[r2SCAN+rVV10] bond-switch-generated a-SiO2 of normal density, reaction Si-O + HF → Si-F + H-O of one molecule with one Si-O bond, at one 1.62 Å bond picked as typical, with the attacked Si bonded to 4 O, and the leaving O to 2 Si at an angle of 157° to the bond, at the transition state (remark: the glass is a bond-switching model): net charge on the attacked Si by Bader partitioning = 3.28 e, leaving O Bader charge = -1.57 e, Bader charge on the F atom of the molecule = -0.81 e, q_Bader(transferred H) = 0.69 e
[r²SCAN] YNiGa4 in Cmcm, axes a < c < b: lattice constant a = 4.064 Å, b-axis length = 15.192 Å, c-axis lattice parameter = 6.535 Å
[scalar-relativistic ωB97M-V] free pair of neutral germanium and lead atoms, lowest electronic state found, head-on collision, by centre-of-mass energy (remark: not checked against measurements): distance of closest approach r_0 at E = 300 eV = 0.935 Å, distance of closest approach r_0 at E = 1000 eV = 0.692 Å, distance of closest approach r_0 at E = 3000 eV = 0.508 Å
[ωB97M-V/SMD//B3LYP-D4 with no outer waters] aqueous complexation reaction [Ga(H2O)6]³⁺ + C6H5O⁻ = [Ga(C6H5O)(H2O)5]²⁺ + H2O, ligand, in any protonation state: phenolate (remark: this method missed its lab check; the method's mean absolute error on like measurements is 8.1 log units): log10 of the complex formation constant at 25 °C = 17.0, Δ_rG⦵(25 °C) = -97.3 kJ mol⁻¹